Computed values

YLuAsSb in R3m, no. 160 by r2SCAN -> electronic DOS in a window of about ±0.2 eV centered on the Fermi energy 0.115 states/eV per atom, VRH shear modulus G 49.36 GPa, modulus of elasticity (Hill average) 121.0 GPa, elastic tensor component C11 133.1 GPa, elastic tensor component C12 35.71 GPa, elastic tensor component C13 49.78 GPa
WRu8 in I4/mmm by HSE06 -> mean atomic volume 13.6 Å3/atom
AuAg₂SbTe₄ in I4̄2m, no. 121 by PBEsol -> electronic DOS in a window of about ±0.2 eV centered on the Fermi energy 0.356 states/eV per atom
Cd3ZnS3Te in P3m1, +2% uniaxial strain along [11-20] by N12 -> mean atomic volume 25.7 Å3/atom